Task: estimate the r2SCAN molecular dynamics result for the recoil ejection of OH from the surface of GaN(101̄0) fully terminated with OH on the top Ga atoms and H on the top N atoms, one per atom (OH launched as a whole with 5.243 eV along the outward normal, its O having 1 bond to surface Ga and lying 0.48 Å below the outermost atom, 0.99 nm² surface cell, T = 0 K, single trajectory).
Answer: net restoring force F acting on the recoiling OH at 7.28 fs 3.26 eV/Å, net restoring force F acting on the recoiling OH at 15.85 fs 2.67 eV/Å, net restoring force F acting on the recoiling OH at 26.35 fs 1.53 eV/Å, net restoring force F acting on the recoiling OH at 39.85 fs 0.83 eV/Å, net restoring force F acting on the recoiling OH at 57.85 fs 0.45 eV/Å and net restoring force F acting on the recoiling OH at 78.85 fs 0.24 eV/Å

Task: estimate the rev-vdW-DF2 result for Fe adatom on a freestanding 2H-MoSe₂ monolayer (remark: such values missed their lab check).
Answer: trap level E_t − E_v (0/1+) 0.39 eV, trap depth E_c − E_t (0/1+) 1.10 eV and (+1/0) transition level referenced to vacuum -5.14 eV

Q: What does PW6B95-D3(BJ)//ωB97X-D3(BJ) give for an intermediate of the gas-phase ligand exchange WO2Cl2 + BBr3 → WO2BrCl + BBr2Cl (singlet, whose only reacting bonds are the old W-Cl and the new W-Br, off the path) (remark: not checked against measurements)?
A: The 298 K enthalpy referenced to the isolated reactants is -108.1 kJ mol⁻¹.

Task: estimate the HSE06 hybrid DFT result for Hf on In's site next to W on In's site in InGaZnO4 (P2/m) (with its cations ordered, on the In site with 6 O neighbours at a mean 2.19 Å and the In site with 6 O neighbours at a mean 2.19 Å, net spin 1 μB at charge +3 and 2 μB at charge +2, in a metastable form at charge +2) (remark: the pair isn't bound at some charges; such values missed their lab check).
Answer: structural relaxation energy of the q = +3 state from the atomic positions of the q = +2 state 0.97 eV, S_HR in charge state +3, from the geometry of charge state +2 39, effective vibrational energy ħΩ of the charge +3 state along the +3/+2 configuration coordinate 20 meV, effective vibrational energy ħΩ of the charge +2 state along the +3/+2 configuration coordinate 23 meV and PL band width W(0 K) for hole capture by the +2 state 0.40 eV

Task: estimate the RPBE//r2SCAN+rVV10 result for the ligand transfer F* + BCl3 → Cl* + BFCl2, which hands Cl to a top Mg atom (originally bonded to 5 F; already with 1 Cl in place of as many F) on MgF2(110) (1.58 nm² cell) (remark: not checked against measurements; a state may be metastable).
Answer: ΔE (separated reactants → separated products, most stable surface structure found) -0.03 eV

Q: What does DD-PBE0 on HSE06 geometries give for a pair made of S incorporated on the N sublattice and B incorporated on the Al sublattice in AlN (charge 0, spin 1/2, about Cs symmetry, nucleus: Al with 4 N at 1.87 to 1.93 Å, 3.09 Å from the atom with the most spin, mean of 2 alike) (remark: this charge is never the stable one; the sign means little, as η is near 1)?
A: The aluminum-27 nuclear quadrupole coupling eQV_zz/h is 1.62 MHz.

Task: estimate the rev-vdW-DF2//r2SCAN+rVV10 result for the reaction O-H* + AlMe3 → O-AlMe2* + CH4 (first ligand exchange) on α-cristobalite SiO₂(101) bearing 2.4 OSiMe3 groups and 2.4 OH groups per nm² (1.63 nm² surface cell) (remark: r2SCAN+rVV10 missed its lab check on barriers).
Answer: intrinsic activation energy (adsorbed state to transition state) 0.46 eV, transition-state energy relative to the separated reactants -0.36 eV and reverse activation barrier E_a,r with respect to the adsorbed products 1.49 eV

Q: What does DD-RSH-CAM give for a Pd interstitial defect in As₂Se₃ (C2/m, No. 12) (remark: a lower state may be missing; a charge may not be stable; unreliable, as a larger cell changes the relaxation energy greatly; this method missed its lab check on levels)?
A: The d_FC (electron capture, initial charge state +1) is 0.52 eV.

Q: What does RPBE give for transport of a substitutional Si atom with an accompanying vacancy on the Rh sublattice along the Σ3 (112)[11̄0] symmetric tilt grain boundary of CsCl-prototype RhAl (remark: not checked against measurements; the defect's lowest form includes an antisite, and might come apart)?
A: The energy of the defect at the boundary minus that of the same defect in bulk RhAl is -1.46 eV.

Task: estimate the r2SCAN meta-GGA result for a metal with a share of the trapped electrons at interstitial H (charge -1; with two electrons trapped on metals) in amorphous In-Ga oxide (In:Ga = 2:1) (remark: such values missed their lab check; a learned potential made the glass; most sites may ionize in a larger cell; some sites aren't minima in HSE06; most sites include a lasting rearrangement of the glass; most sites are probably less stable than at charge +1).
Answer: magnitude of the ⁷¹Ga quadrupole coupling constant C_Q, averaged over 10 sites where the metal is Ga 17.4 MHz, minimum magnitude of C_Q(⁷¹Ga) over 10 such Ga sites 5.5 MHz, max abs(C_Q) of ⁷¹Ga for 10 sites with Ga as that atom 33.0 MHz and 1σ dispersion of the absolute quadrupole coupling constant C_Q of gallium-71 over 10 sites occupied by gallium 8.7 MHz

Q: What does optB86b-vdW on r2SCAN geometries give for Li dissolved in ZrC (Fm3̄m, No. 225) (rich limits from the elemental reference phases or the onset of spontaneous vacancy formation, neglecting secondary compound phases) (remark: not checked against measurements)?
A: The equilibrium E_a for interstitial diffusion from the ground-state site, Zr-rich is 1.45 eV and the equilibrium E_a for interstitial diffusion from the ground-state site, C-rich is 1.45 eV.

Task: estimate the rev-vdW-DF2 with spin-orbit coupling result for 6-layer WS₂ in AbA BcB CaC BcB CaC BcB stacking (sites labeled bottom to top, uppercase for anions and lowercase for cations) (remark: not checked against measurements).
Answer: share of the CBM partial charge density in layer 5 from the bottom 10 % and share of the CBM partial charge density in layer 6 from the bottom 5 %

Q: What does r2SCAN-D4/SMD//B3LYP-D4 give for the aqueous oxidation of the Si-Ge bond of SiH2-Ge on an edge of a ten-atom cage cut from silicon and capped with H, as on a (100) face, with Si elsewhere (a cluster model of SiGe) by peracetic acid (explicit solvation by 3 extra H2O, etchant conc. 1 M, nonconcerted oxidation, alternate mechanism to the lowest found) (remark: this method missed its lab check; ωB97M-V's barriers for Ge and SiGe are far above those from measured etch rates)?
A: The Gibbs free energy barrier at 25 °C (largest rise from the reactants or any preceding minimum) is 72.3 kJ mol⁻¹.

Q: What does r2SCAN meta-GGA give for a Zn atom (bonded to 4 O; 3.80 Å from the defect) at an O vacancy holding two H (charge 0; as two H on metals; the missing O was bonded to 4 Zn; nearest metals Zn at 1.7 Å, Zn at 2.0 Å, Zn at 2.1 Å, Zn at 2.6 Å and In at 3.1 Å) in amorphous ternary oxide containing indium and zinc in a mole ratio of 1 to 5 (remark: not checked against measurements; a learned potential made the glass; with the core hole its sign may differ)?
A: The Zn 1s binding energy shift without final-state effects, relative to the Zn average in the defect-free film is 0.55 eV and the initial-state Zn 1s core-level shift (CLS) from the same atom's binding energy in the pristine structure is -0.01 eV.

Q: What does rev-vdW-DF2 give for an ordered monolayer of the carboxylic acid C13H23F3O2 (R-COOH → RCOO* + ½ H2, R = 12,12,12-trifluorododecyl) on bare Rh(111) surface (remark: not checked against measurements; a small difference, which magnifies errors)?
A: The differential reaction energy per molecule from 3.22 to 4.02 molecules/nm² (negative = favorable) is -2.3 eV and the differential reaction energy per molecule from 4.02 to 4.60 molecules/nm² (negative = favorable) is -1.2 eV.

Q: What does DD-PBE0 on HSE06 geometries give for Al on Ti's site next to Y on Ti's site in anatase TiO2 (I41/amd) (charge -1, spin 1/2, about Cs symmetry, nucleus: O with 3 Ti at 1.92 to 2.00 Å, 2.69 Å from the atom with the most spin, mean of 2 alike) (remark: this charge is never the stable one; the sign means little, as η is near 1)?
A: The e²qQ/h for ¹⁷O is -1.10 MHz.

Task: estimate the DD-r2SCAN result for W on Ga's site in zinc-blende GaAs (F-43m) (in its lowest form at each charge) (remark: the spin is unsure).
Answer: lowest principal elastic dipole moment at charge 0 (positive sign: defect expands the lattice) 1.2 eV, intermediate eigenvalue of the elastic dipole tensor in charge state 0 (positive for lattice expansion) 1.2 eV and P_1 in the 0 charge state (elastic dipole principal values ordered P_1 ≥ P_2 ≥ P_3, positive for dilatation of the crystal) 2.5 eV

Q: What does HSE06 on r2SCAN geometries give for an O atom (bonded to 4 In; 3.34 Å from the defect) at an O vacancy holding one H (charge -1; as H on metal; the missing O was bonded to 3 In; nearest metals In at 1.7 Å, In at 1.9 Å, In at 2.2 Å, In at 3.3 Å and In at 3.7 Å) in amorphous ternary oxide containing indium and zinc in a mole ratio of 2 to 1 (remark: such values missed their lab check; a learned potential made the glass; it may ionize in a larger cell; metals trap two of the electrons, and in HSE06 such forms are almost never as stable as charge +1; the sign means little, as η is near 1)?
A: The C_Q (e²qQ/h) of ¹⁷O is 2.11 MHz.

Task: estimate the rev-vdW-DF2 result for HCOOH adsorbed on Mo(110) with a precoverage of 10.7 CO nm⁻² (1.12 nm² surface supercell) (remark: this method missed its lab check on clean surfaces).
Answer: energy of adsorption (negative = exothermic) -0.72 eV and coverage-induced change in adsorption energy from the clean surface (positive if weaker) 0.97 eV

Task: estimate the BEEF-vdW + harmonic transition-state theory on rescaled rev-vdW-DF2 geometries and vibrations result for outward diffusion of F at the Ru(10-11) surface (1.5 F atoms/nm², from its most stable site 2.15 to 4.3 Å deep to that up to 2.15 Å deep) (remark: not checked against measurements; metastable, as a structure with a displaced host atom lies lower; the saddle leads to a state with a displaced host atom).
Answer: lg(k/s⁻¹) at 200 °C 7.6, lg(k/s⁻¹) at 300 °C 8.6 and lg(k/s⁻¹) at 400 °C 9.3

Task: estimate the HSE06 hybrid DFT result for Cl on O's site next to Ge on Al's site in alpha-Al2O3 (R-3c) (charge +1, spin 1/2, about C1 symmetry, nucleus: Al with 5 O at 1.77 to 2.02 Å and 1 Cl at 2.12 Å, 4.07 Å from the atom with the most spin) (remark: this charge is never the stable one; the isotropic part lacks core polarization).
Answer: isotropic hyperfine parameter a for ²⁷Al 5.40 MHz and ²⁷Al anisotropic hyperfine constant b (A∥ = a + 2b) 0.59 MHz

Task: estimate the HSE06 on r2SCAN geometries result for an O atom (bonded to 3 In; to 4 In without the defect; 3.89 Å from the defect) at an O vacancy holding two H (charge +2; as one H on metal and a hydroxyl; the missing O was bonded to 1 In and 2 Zn; nearest metals Zn at 1.9 Å, Zn at 2.0 Å, In at 2.2 Å, Zn at 2.7 Å and Zn at 3.1 Å) in amorphous 5:1:6 indium-gallium-zinc oxide (remark: such values missed their lab check; a learned potential made the glass).
Answer: C_Q (e²qQ/h) of ¹⁷O 3.83 MHz

Task: estimate the DFT-LDA result for perovskite SrHfO₃ with 1 W substituting for Hf and 1 Sr vacancy per 8 formula units (lowest-energy config. found, stress σ = 0, s.g. P1) (remark: not checked against measurements).
Answer: calculated electronic band gap 2.50 eV

Q: What does RPBE give for Pd diffusion along the coincidence interface of Cu(111) with β-Si3N4(0001) (matched at 9:1 surface cells, rotated by 0°, Si3N4 strained by -0.3% and -0.3%) (remark: the same calculation in r2SCAN missed its lab check; an idealized interface)?
A: The energy of Pd in the substitutional position above its ground-state configuration there is 0.00 eV, the E(Pd_Cu + V_Cu pair) − E(most stable Pd state there) is 0.59 eV and the E(Pd interstitial or interstitialcy) − E(most stable Pd state there) is 0.25 eV.